Calculated properties

formula  space group  case  functional  remark  result  measured
Sr3MgO  Pm-3m  -  hybrid DFT (HSE06)  -  ΔEf -1.0 eV atom⁻¹  -
ScYN2  P4/nmm  -  PET-OMAD-S (machine-learned potential)  -  elastic constant C44 133.2 GPa; VRH Poisson's ratio 0.194; vL (polycrystal) 8.273 km s⁻¹; transverse wave speed cT in a polycrystalline solid 5.100 km s⁻¹; elastic-constant Debye temperature TD 715.8 K  -
InGeTe2  #166  (0001) plane strained biaxially by +3%, remaining dimensions unchanged  BEEF-vdW  -  calculated bandgap energy 0.0 eV  -
Pd2AgSn  #123  -  DFT-PBEsol  without LO-TO splitting  highest-frequency Γ mode without LO–TO splitting 165 cm^-1  -
SrTe  #194  at 1.5 GPa  DFT-PBEsol  -  static dielectric constant ε0 11  -
RbMgSb  #129  -  DFT (LDA)  -  effective mass of electrons 0.27 m_e  -
Ba2MgS3  P-3m1  -  vdW-DF-C09  -  calculated smallest valence-to-conduction band gap at the same k-point 2.471 eV  -
CdSiP2  #122  +0.5% uniaxial deformation along [100]  N12  -  frequency of the lowest Γ-point optical mode (negative values denote imaginary frequencies) 70.92 cm^-1  -
BeSe  P-3m1  -  HSE06+BSE  -  binding energy of the lowest Q = 0 exciton 0.550 eV; refractive index at 589 nm including excitonic effects 2.491  -
MoZn6  #225  -  DFT-PBEsol  -  electron-phonon interaction constant lambda 0.504; electronic MFP λe (T = 300 K) 15.45 nm  -
ScGaN2  #166  -  DFT-PBEsol  -  ΔEf -1.1 eV atom⁻¹  -
K3AuO2  #72  -  DFT (LDA)  doubtful: the cell is unstable against strain in DFT  shear modulus (VRH average) 17.56 GPa; isotropic Young's modulus in the Voigt–Reuss–Hill (VRH) scheme 46.74 GPa; VRH Poisson's ratio 0.331; vL (polycrystal) 3.686 km s⁻¹; transverse wave speed cT in a polycrystalline solid 1.854 km s⁻¹; elastic-constant Debye temperature TD 233.0 K  -
Ba2Sr2InGa3Al4  #107  -  DFT (r2SCAN)  -  frequency of the lowest Γ-point optical mode (negative values denote imaginary frequencies) 66.09 cm^-1  -
TiCo2Ge  #225  -  MS2  -  magnetic moment per atom 0.5 μB/atom  saturation moment per atom = 0.485 μB (L2_1)
La2NiTe  R-3m  -  PET-OMat-S (machine-learned potential)  -  ΔEf -0.9 eV atom⁻¹  -
Zr3SSeTe4  #156  -1% (0001) biaxial strain  DFT (r2SCAN)  -  calculated bandgap energy 0.0 eV  -